1T-ZrS2 | DD-RSH-CAM | calculated electronic band gap 1.67 eV; vs experiment: band gap = 1.68 eV (n-type)
HfTa2C2 in Immm | SCAN+rVV10 | E_f -0.74 eV per atom
Sn2Ge2SSe3 in R3m, ε_[11-20] = +0.75%, uniaxial | DFT (r2SCAN) | unit cell dimension a 4.019 Å | unit cell dimension c 43.27 Å | D_calc 5.338 g/cm^3 | average nearest-neighbour interatomic distance 2.698 Å | minimum distance from Sn to its nearest neighbors 2.695 Å | maximum first-shell Sn–neighbour separation r_max 3.331 Å
PbZr2GeS6Se2 in Cm | HSE06+D3(BJ) (remark: doubtful: the cell and its end members may not have kept one structure) | mixing enthalpy with respect to Cmc21 ZrGeS3Se and Cmc21 ZrPbS3Se 15.49 meV per atom